Simulation summary

## surface of dried amorphous SiO₂, with exposed Si atoms under strain and 1.4 free OH per square nanometre, C atom (in C6H16HfN2; bonded to 3 H and N; C-N 1.47 Å) of reacted Hf(NEtMe)4 (split into C6H16HfN2 (on O and Si) and 2 × C3H8N (on Si)), 0.69 nm⁻² coverage
r2SCAN on r2SCAN+rVV10 geometries results
remark: one small patch, and a learned potential made the glass; the surface is metastable, as it has a lower form; other products may be lower
C Bader charge (ground state): 0.34 e
C Bader charge (core-hole state, incl. hole charge): -0.77 e
core-hole-induced increase in the adsorbate's Bader electron count (overestimates CT): 0.10